Computed values

Q: What does r²SCAN+U, with HSE06's ε∞ give for Cu3Be2B6O14 (#215)?
A: The maximum zone-center phonon frequency with LO-TO splitting is 1363 1/cm and the width of the negative-permittivity region between 770 and 1250 cm⁻¹ is 120 1/cm.

Task: estimate the r²SCAN+U, with HSE06's ε∞ result for FeGaF5 (C2/m).
Answer: maximum zone-center phonon frequency with LO-TO splitting 714 1/cm and birefringence Δn at zero frequency 0.81

Q: What does r²SCAN+U, with HSE06's ε∞ give for MnV5O12 (C2)?
A: The maximum zone-center phonon frequency with LO-TO splitting is 878 1/cm and the largest principal refractive index is 2.87.

Task: estimate the r²SCAN+U, with HSE06's ε∞ result for MnGaV2O8 (P-1).
Answer: maximum zone-center phonon frequency with LO-TO splitting 1045 1/cm and birefringence Δn at zero frequency 1.91

Task: estimate the r²SCAN+U, with HSE06's ε∞ result for PbVO3 (#11).
Answer: maximum zone-center phonon frequency with LO-TO splitting 968 1/cm

Q: What does r²SCAN+U, with PBEsol+U's ε∞ give for BaSr3Mn4O12 (#229)?
A: The maximum zone-center phonon frequency with LO-TO splitting is 730 1/cm and the largest principal refractive index is 3.48.

Q: What does r²SCAN, with HSE06's ε∞ give for BaRuO4 (P21/c)?
A: The maximum zone-center phonon frequency with LO-TO splitting is 867 1/cm and the birefringence Δn at zero frequency is 1.31.

Q: What does r²SCAN+U, with HSE06's ε∞ give for CoTiTa2O8 (Cmmm)?
A: The maximum zone-center phonon frequency with LO-TO splitting is 851 1/cm.

Q: What does r²SCAN+U, with HSE06's ε∞ give for BiNiO3 (#2)?
A: The maximum zone-center phonon frequency with LO-TO splitting is 589 1/cm and the largest principal refractive index is 2.65.

Task: estimate the r²SCAN+U, with HSE06's ε∞ result for Ti3O5 (#9).
Answer: maximum zone-center phonon frequency with LO-TO splitting 810 1/cm and largest principal refractive index 2.61

Q: What does r²SCAN+U, with HSE06's ε∞ give for Fe2TiO5 (Cmc21)?
A: The maximum zone-center phonon frequency with LO-TO splitting is 834 1/cm and the largest principal refractive index is 2.30.

Task: estimate the r²SCAN+U, with HSE06's ε∞ result for CaBiFeTiO6 (#146).
Answer: maximum zone-center phonon frequency with LO-TO splitting 741 1/cm

Q: What does r²SCAN, with HSE06's ε∞ give for GdWN3 (Pna21)?
A: The maximum zone-center phonon frequency with LO-TO splitting is 971 1/cm and the width of the negative-permittivity region between 770 and 1250 cm⁻¹ is 63 1/cm.

Task: estimate the r²SCAN+U, with HSE06's ε∞ result for Na3CaFe2(PO4)3 (#15).
Answer: maximum zone-center phonon frequency with LO-TO splitting 1171 1/cm and dielectric factor 1/ε∞ − 1/ε0 in the Fröhlich coupling 0.281

Task: estimate the r²SCAN+U, with HSE06's ε∞ result for beta-FeB4O7.
Answer: maximum zone-center phonon frequency with LO-TO splitting 1355 1/cm

Task: estimate the r²SCAN+U, with HSE06's ε∞ result for LiNbO3-type MnTiO3.
Answer: maximum zone-center phonon frequency with LO-TO splitting 788 1/cm and birefringence Δn at zero frequency 0.94

Task: estimate the r²SCAN+U, with HSE06's ε∞ result for FeTaO4 (#109).
Answer: maximum zone-center phonon frequency with LO-TO splitting 852 1/cm

Q: What does r²SCAN+U, with HSE06's ε∞ give for LiCr(TeO3)2 (P3)?
A: The maximum zone-center phonon frequency with LO-TO splitting is 864 1/cm.

Task: estimate the r²SCAN+U, with HSE06's ε∞ result for SmFeO3 (R3c).
Answer: maximum zone-center phonon frequency with LO-TO splitting 689 1/cm

Task: estimate the r²SCAN+U, with PBEsol+U's ε∞ result for Be19CrO20 (#115).
Answer: maximum zone-center phonon frequency with LO-TO splitting 1099 1/cm and width of the negative-permittivity region between 770 and 1250 cm⁻¹ 249 1/cm

Task: estimate the r²SCAN+U, with HSE06's ε∞ result for Cu2MnTi2O8 (#31).
Answer: maximum zone-center phonon frequency with LO-TO splitting 767 1/cm and birefringence Δn at zero frequency 1.71

Task: estimate the r²SCAN+U, with HSE06's ε∞ result for BiFe2SbO6 (#146).
Answer: maximum zone-center phonon frequency with LO-TO splitting 689 1/cm

Task: estimate the r²SCAN+U, with HSE06's ε∞ result for Mn6Ti5Ge7O30 (#2).
Answer: maximum zone-center phonon frequency with LO-TO splitting 863 1/cm and birefringence Δn at zero frequency 3.29

Q: What does r²SCAN+U, with HSE06's ε∞ give for Cr4Ti5GeO18 (#2)?
A: The maximum zone-center phonon frequency with LO-TO splitting is 851 1/cm and the birefringence Δn at zero frequency is 1.88.

Q: What does r²SCAN+U, with HSE06's ε∞ give for TiVO3 (#161)?
A: The maximum zone-center phonon frequency with LO-TO splitting is 677 1/cm and the largest principal refractive index is 3.12.

Task: estimate the r²SCAN+U, with HSE06's ε∞ result for GdTiMoO6 (#33).
Answer: maximum zone-center phonon frequency with LO-TO splitting 841 1/cm and largest principal refractive index 2.39

Task: estimate the r²SCAN+U, with HSE06's ε∞ result for NiNb2O6 (Pbcn).
Answer: maximum zone-center phonon frequency with LO-TO splitting 885 1/cm

Q: What does r²SCAN+U, with HSE06's ε∞ give for Ni2SiO4 (#227)?
A: The maximum zone-center phonon frequency with LO-TO splitting is 948 1/cm.

Q: What does r²SCAN, with HSE06's ε∞ give for RbGdHf2O6 (#36)?
A: The maximum zone-center phonon frequency with LO-TO splitting is 812 1/cm.

Task: estimate the r²SCAN+U, with HSE06's ε∞ result for Li6Mg3CrGe2O12 (Pm).
Answer: maximum zone-center phonon frequency with LO-TO splitting 837 1/cm

Task: estimate the r²SCAN+U, with HSE06's ε∞ result for orthorhombic perovskite ScVO3.
Answer: maximum zone-center phonon frequency with LO-TO splitting 780 1/cm

Q: What does r²SCAN, with HSE06's ε∞ give for CaMgMn2O4 (#166)?
A: The maximum zone-center phonon frequency with LO-TO splitting is 615 1/cm.